Relaxed structures from a DFT study of Be on Si's site in SiC (P63mc); 4H polytype, on the hexagonal site of Si

They can include metastable forms, forms that only their symmetry keeps from distorting, and reference structures, such as a clean host or a free molecule. Many lattices were held, and may come from another functional. Learned potentials proposed many of the starting structures, and made any amorphous part.

A supercell with the defect (1 Be, 80 C and 79 Si atoms, net moment 2 μB), relaxed in HSE06:
160
Lattice="-6.1558 10.6622 0 7.6948 -2.6655 -10.0772 -12.3116 -5.3311 0" pbc="T T T"
Si -1.539 -2.662 -10.071
C -6.156 -5.331 -8.189
C -3.076 -5.324 -8.188
C -7.696 -2.668 -8.187
C -4.62 -2.668 -8.19
C -1.54 -2.666 -8.211
C 1.544 -2.668 -8.189
C 4.619 -2.666 -8.188
C -9.233 -0.002 -8.189
C -6.158 -0.001 -8.188
C -3.143 0.034 -8.224
C 0.074 0.039 -8.222
C 3.081 0 -8.188
C -10.77 2.668 -8.188
C -7.693 2.666 -8.188
C -4.617 2.663 -8.189
C -1.536 2.671 -8.187
C 1.539 2.664 -8.188
C -6.158 5.333 -8.19
C -3.075 5.332 -8.188
C 0.002 5.334 -8.188
Si -4.617 -6.216 -7.557
Si -6.157 -3.557 -7.557
Si -3.071 -3.532 -7.558
Si -0.008 -3.527 -7.554
Si -7.698 -0.894 -7.555
Si 4.618 -0.893 -7.555
Si -9.234 1.777 -7.558
Si -6.156 1.774 -7.555
Si 3.074 1.774 -7.555
Si -7.697 4.446 -7.557
Si -4.61 4.449 -7.551
Si -1.537 4.446 -7.556
Si 1.535 4.443 -7.555
Si -3.076 7.107 -7.557
Si 0.001 7.11 -7.558
Si -4.616 -0.903 -7.548
Si 1.535 -0.903 -7.545
Si -3.055 1.775 -7.54
Si -0.016 1.776 -7.541
Be -1.539 -0.988 -7.43
C -7.697 -6.22 -5.661
C -9.237 -3.555 -5.661
C -6.157 -3.555 -5.662
C -3.079 -3.55 -5.664
C -10.775 -0.889 -5.662
C -7.697 -0.89 -5.662
C -4.618 -0.89 -5.66
C -1.539 -0.878 -5.664
C 1.537 -0.89 -5.658
C -12.313 1.777 -5.663
C -9.235 1.776 -5.664
C -6.158 1.776 -5.662
C -3.078 1.781 -5.656
C -0.004 1.78 -5.656
C -10.774 4.443 -5.663
C -7.697 4.443 -5.663
C -4.619 4.445 -5.66
C -1.542 4.444 -5.661
C -6.158 7.112 -5.663
C -3.08 7.108 -5.661
Si -1.54 -2.642 -5.052
Si -6.156 -5.33 -5.04
Si -7.695 -2.667 -5.039
Si -4.615 -2.665 -5.039
Si -9.234 0 -5.04
Si -6.154 -0.001 -5.039
Si -3.06 -0.009 -5.049
Si -0.019 -0.008 -5.047
Si 3.075 -0.001 -5.037
Si -10.773 2.666 -5.041
Si -7.696 2.666 -5.041
Si -4.618 2.665 -5.038
Si -1.54 2.667 -5.033
Si 1.537 2.665 -5.037
Si -9.234 5.337 -5.042
Si -6.16 5.336 -5.041
Si -3.079 5.333 -5.036
Si -0.002 5.332 -5.039
Si -4.62 7.997 -5.037
Si -1.541 7.997 -5.04
C -7.694 -2.666 -3.15
C -12.312 0.001 -3.15
C -9.234 0 -3.153
C -6.156 0 -3.15
C -13.851 2.665 -3.15
C -10.772 2.666 -3.152
C -7.696 2.666 -3.152
C -12.311 5.332 -3.15
C -9.234 5.333 -3.152
C -6.157 5.334 -3.151
C -7.695 7.998 -3.151
C -9.233 -5.33 -3.148
C -10.773 -2.664 -3.149
C -4.616 -2.665 -3.149
C -3.081 0.004 -3.149
C 0.004 0.004 -3.148
C -4.618 2.667 -3.149
C -1.539 2.668 -3.145
C -3.079 5.332 -3.147
C -4.617 7.997 -3.148
Si -10.772 -4.441 -2.519
Si -7.693 -4.442 -2.52
Si -12.31 -1.776 -2.519
Si -9.232 -1.777 -2.522
Si -6.154 -1.776 -2.521
Si -3.075 -1.773 -2.523
Si -13.85 0.889 -2.52
Si -10.772 0.888 -2.523
Si -7.694 0.888 -2.523
Si -4.615 0.889 -2.521
Si -1.538 0.888 -2.521
Si -15.389 3.555 -2.52
Si -12.311 3.554 -2.525
Si -9.233 3.557 -2.524
Si -6.156 3.556 -2.524
Si -3.078 3.555 -2.518
Si -10.771 6.222 -2.521
Si -7.695 6.225 -2.522
Si -4.618 6.221 -2.519
Si -6.157 8.89 -2.522
C -10.769 -4.441 -0.622
C -12.31 -1.777 -0.623
C -9.231 -1.778 -0.631
C -6.153 -1.777 -0.624
C -13.851 0.888 -0.623
C -10.772 0.885 -0.631
C -7.693 0.886 -0.63
C -4.616 0.889 -0.623
C -1.537 0.889 -0.623
C -15.388 3.553 -0.622
C -12.313 3.554 -0.63
C -9.234 3.554 -0.629
C -6.154 3.555 -0.628
C -3.078 3.554 -0.622
C -13.847 6.219 -0.623
C -10.77 6.219 -0.623
C -7.694 6.22 -0.623
C -4.618 6.218 -0.622
C -9.232 8.886 -0.624
C -6.154 8.886 -0.623
Si -10.769 -2.663 -0.002
Si -7.695 -2.663 -0.005
Si -12.311 0 -0.003
Si -6.157 0 -0.003
Si -3.077 -0.001 -0.003
Si 0.002 0 -0.003
Si -13.849 2.663 -0.002
Si -10.765 2.656 -0.01
Si -7.706 2.656 -0.008
Si -4.62 2.663 -0.002
Si -1.539 2.664 -0.002
Si -15.388 5.331 -0.002
Si -12.307 5.328 -0.004
Si -9.233 5.329 -0.002
Si -6.16 5.328 -0.002
Si -3.08 5.33 -0.001
Si -10.771 7.996 -0.003
Si -7.694 7.997 -0.003
Si -4.618 7.995 -0.002

A supercell with the defect (1 Be, 80 C and 79 Si atoms), relaxed in HSE06:
160
Lattice="-6.1558 10.6622 0 7.6948 -2.6655 -10.0772 -12.3116 -5.3311 0" pbc="T T T"
Si -1.54 -2.662 -10.061
C -6.157 -5.332 -8.189
C -3.078 -5.328 -8.188
C -7.695 -2.668 -8.187
C -4.617 -2.67 -8.19
C -1.543 -2.655 -8.202
C 1.539 -2.669 -8.188
C 4.617 -2.666 -8.188
C -9.231 -0.001 -8.189
C -6.156 -0.001 -8.188
C 3.079 0.001 -8.188
C -3.158 0.051 -8.229
C 0.089 0.058 -8.227
C -10.771 2.666 -8.188
C -7.693 2.664 -8.188
C -4.617 2.665 -8.189
C -1.536 2.675 -8.187
C 1.542 2.669 -8.188
C -6.157 5.332 -8.189
C -3.076 5.333 -8.188
C 0.002 5.335 -8.188
Si -4.616 -6.218 -7.558
Si -6.156 -3.558 -7.557
Si -3.063 -3.539 -7.561
Si -0.017 -3.534 -7.558
Si -7.698 -0.895 -7.555
Si 4.618 -0.894 -7.555
Si -9.234 1.777 -7.558
Si -6.155 1.774 -7.555
Si 3.074 1.775 -7.554
Si -7.697 4.444 -7.558
Si -4.613 4.45 -7.552
Si -1.538 4.449 -7.555
Si 1.537 4.446 -7.554
Si -3.079 7.107 -7.557
Si 0.001 7.11 -7.558
Si -4.616 -0.908 -7.545
Si 1.536 -0.908 -7.542
Si -3.057 1.783 -7.539
Si -0.014 1.786 -7.54
Be -1.536 -1.034 -7.431
C -7.697 -6.22 -5.661
C -9.237 -3.555 -5.66
C -6.157 -3.555 -5.662
C -3.079 -3.552 -5.664
C -10.775 -0.888 -5.661
C -7.696 -0.89 -5.662
C -4.617 -0.89 -5.659
C -1.538 -0.88 -5.665
C 1.536 -0.89 -5.657
C -12.314 1.778 -5.663
C -9.235 1.776 -5.664
C -6.157 1.775 -5.662
C -3.078 1.782 -5.656
C -0.004 1.782 -5.656
C -10.774 4.443 -5.663
C -7.697 4.442 -5.663
C -4.62 4.444 -5.66
C -1.542 4.445 -5.66
C -6.159 7.11 -5.663
C -3.081 7.108 -5.662
Si -1.541 -2.644 -5.052
Si -3.059 -0.007 -5.051
Si -6.156 -5.33 -5.04
Si -7.695 -2.667 -5.038
Si -4.614 -2.666 -5.039
Si -9.234 0 -5.04
Si -6.154 -0.001 -5.039
Si -0.02 -0.005 -5.049
Si 3.075 0 -5.037
Si -10.773 2.666 -5.042
Si -7.696 2.666 -5.042
Si -4.618 2.666 -5.038
Si -1.54 2.669 -5.032
Si 1.537 2.666 -5.036
Si -9.234 5.337 -5.043
Si -6.16 5.336 -5.042
Si -3.08 5.333 -5.037
Si -0.002 5.333 -5.038
Si -4.622 7.996 -5.038
Si -1.541 7.997 -5.04
C -9.234 0 -3.152
C -3.08 0.003 -3.151
C -13.852 2.665 -3.15
C -10.773 2.665 -3.152
C -7.695 2.665 -3.152
C -12.311 5.332 -3.15
C -9.234 5.333 -3.152
C -6.157 5.333 -3.15
C -7.695 7.997 -3.151
C -9.233 -5.331 -3.148
C -10.773 -2.664 -3.148
C -7.694 -2.666 -3.15
C -4.616 -2.665 -3.149
C -12.312 0 -3.15
C -6.156 0 -3.15
C 0.003 0.004 -3.15
C -4.618 2.666 -3.148
C -1.539 2.668 -3.145
C -3.079 5.332 -3.147
C -4.617 7.997 -3.148
Si -10.773 -4.442 -2.519
Si -7.694 -4.442 -2.52
Si -12.31 -1.776 -2.518
Si -9.233 -1.777 -2.519
Si -6.154 -1.777 -2.52
Si -3.075 -1.773 -2.523
Si -13.85 0.889 -2.519
Si -10.771 0.887 -2.522
Si -7.695 0.887 -2.522
Si -4.615 0.888 -2.521
Si -1.538 0.887 -2.521
Si -15.389 3.555 -2.52
Si -12.311 3.554 -2.526
Si -9.233 3.557 -2.526
Si -6.156 3.556 -2.525
Si -3.078 3.555 -2.518
Si -10.771 6.221 -2.521
Si -7.695 6.224 -2.523
Si -4.618 6.221 -2.52
Si -6.157 8.889 -2.523
C -10.769 -4.442 -0.622
C -12.31 -1.777 -0.623
C -9.232 -1.776 -0.629
C -6.154 -1.777 -0.623
C -13.85 0.887 -0.623
C -10.772 0.885 -0.63
C -7.695 0.886 -0.628
C -4.617 0.888 -0.623
C -1.537 0.888 -0.623
C -15.387 3.553 -0.622
C -12.314 3.555 -0.63
C -9.234 3.555 -0.63
C -6.153 3.556 -0.628
C -3.078 3.553 -0.622
C -13.847 6.219 -0.623
C -10.77 6.219 -0.623
C -7.694 6.22 -0.623
C -4.617 6.218 -0.622
C -9.232 8.886 -0.624
C -6.154 8.886 -0.623
Si -10.769 -2.664 -0.001
Si -7.697 -2.664 -0.003
Si -12.31 -0.001 -0.002
Si -6.158 0 -0.002
Si -3.078 -0.001 -0.003
Si 0.002 0 -0.002
Si -13.849 2.662 -0.002
Si -10.765 2.655 -0.016
Si -7.707 2.655 -0.015
Si -4.62 2.662 -0.002
Si -1.538 2.664 -0.002
Si -15.388 5.33 -0.002
Si -12.308 5.329 -0.004
Si -9.233 5.33 -0.003
Si -6.16 5.329 -0.002
Si -3.079 5.329 -0.001
Si -10.772 7.997 -0.003
Si -7.694 7.997 -0.003
Si -4.618 7.995 -0.003
